r2SCAN+rVV10 gives the reaction HfCl4 → HfCl3* + Cl* at a full inhibitor layer of pyridine (bound by pyridine → C5H4N* + ½ H2; 4.5 per nm²), less one molecule per cell, on clean TiN(100) (1.78 nm² cell) (remark: not checked against measurements; an unconfirmed saddle; other bonds change too) a ΔE<sub>TS</sub> (vs. separated reactants) of -0.27 eV, an activation energy from the adsorbed state of 0.93 eV and a change in transition-state energy on inhibition, inhibited minus uninhibited, most favourable site on each surface of 1.78 eV. rev-vdW-DF2 on r2SCAN+rVV10 geometries gives the reaction Si-O + NH3 → Si-NH2 + H-O of one molecule with one Si-O bond in SiO<sub>2</sub> with an amorphous structure (mean over 3 typical bonds) (remark: barely checked against measurements; a learned potential made the glass; probably about 0.2 eV too low, to judge by coupled cluster on molecules) a transition state energy E<sub>TS</sub> (referenced to the free gas and pristine glass) of 1.62 eV. r2SCAN+rVV10 gives the reaction Ru(EtCp)2 → C14H17Ru* + H* (by C-H scission; Ru(EtCp)2 = bis(ethylcyclopentadienyl)ruthenium) at a full inhibitor layer of ethanol (bound by EtOH → C2H5O* + ½ H2; 5.7 per nm²) on bare Ru(0001) slab (1.57 nm² cell) (remark: not checked against measurements; the inhibitors move aside, over an unknown barrier) a ΔE<sub>TS</sub> (vs. separated reactants) of 0.94 eV, an activation energy from the adsorbed state of 1.59 eV, a change in transition-state energy on inhibition, inhibited minus uninhibited, most favourable site on each surface of 3.23 eV and a reaction energy before product desorption, relative to the separated reactants of -0.08 eV. rev-vdW-DF2//r2SCAN+rVV10 gives the reaction HfCl4 → HfCl3* + Cl* at a full inhibitor layer of acetylacetone (enol) (bound by Hacac → C5H7O2* + ½ H2; 2.7 per nm²) on bare W(110) (1.48 nm² cell) (remark: not checked against measurements; from a constrained structure, not a true saddle; the top may be a constrained point on the way into the layer) a ΔE<sub>TS</sub> (vs. separated reactants) of 0.36 eV and a change in transition-state energy on inhibition, inhibited minus uninhibited, most favourable site on each surface of 2.98 eV. r2SCAN+rVV10 gives the reaction RuO4 → RuO4* (between the inhibitors) at a full inhibitor layer of 1,2,4-triazole (bound by triazole → C2H2N3* + ½ H2; 5.4 per nm²) on bare Cu(111) (1.48 nm² cell) (remark: not checked against measurements; the inhibitors move aside, over an unknown barrier; the top may be a constrained point on the way into the layer) a ΔE<sub>TS</sub> (vs. separated reactants) of -0.27 eV and an activation energy from the adsorbed state of 0.21 eV. HSE06-D3(BJ)//r2SCAN+rVV10 gives the reaction N-H* + Hf(NMe2)4 → N-Hf(NMe2)3* + HNMe2 (Hf(NMe2)4 = tetrakis(dimethylamido)hafnium) at a full inhibitor layer of butanoic acid (bound by nPrCOOH + NH2* → C4H7O2* + NH3; 4.3 per nm²) on amorphous Si3N4 with 4.3 NH2 and 4.3 NH per nm² (1.16 nm² cell) (remark: not checked against measurements; from a constrained structure, not a true saddle; its edge-sharing tetrahedra may be unusually reactive; one patch of a glass that a learned potential made; the slab has a lower form) a ΔE<sub>TS</sub> (vs. separated reactants) of 4.44 eV, an activation energy from the adsorbed state of 5.21 eV and a change in transition-state energy on inhibition, inhibited minus uninhibited, most favourable site on each surface of 5.37 eV. rev-vdW-DF2//r2SCAN+rVV10 gives the reaction O-[C3H9Si]* + GaCl3 → O-GaCl2* + [C3H9Si]Cl at a full inhibitor layer of (dimethylamino)trimethylsilane (bound by SiMe3(NMe2) + H* → SiC3H9* + C2H7N; 2.7 per nm²), less one molecule per cell, on a-Al<sub>2</sub>O<sub>3</sub> (7.2 OH/nm²) (1.11 nm² cell) (remark: not checked against measurements; one patch of a glass that a learned potential made; the slab has a lower form) a ΔE<sub>TS</sub> (vs. separated reactants) of -0.01 eV, an activation energy from the adsorbed state of 1.91 eV, a reaction energy before product desorption, relative to the separated reactants of -0.29 eV and a reaction energy including product desorption, relative to the separated reactants of -0.04 eV. optB88-vdW//r2SCAN+rVV10 predicts that the reaction Mo(NtBu)2(NMe2)2 → Mo(NtBu)(NMe2)2* + NtBu* (Mo(NtBu)2(NMe2)2 = bis(tert-butylimido)bis(dimethylamido)molybdenum) at a full inhibitor layer of pyridine (bound by pyridine → C5H4N* + ½ H2; 4.6 per nm²) on bare Mo(110) (1.54 nm² cell) (remark: not checked against measurements; from a constrained structure, not a true saddle; the inhibitors move aside, over an unknown barrier) has a ΔE<sub>TS</sub> (vs. separated reactants) of 7.94 eV, an activation energy from the adsorbed state of 8.92 eV and a change in transition-state energy on inhibition, inhibited minus uninhibited, most favourable site on each surface of 12.16 eV.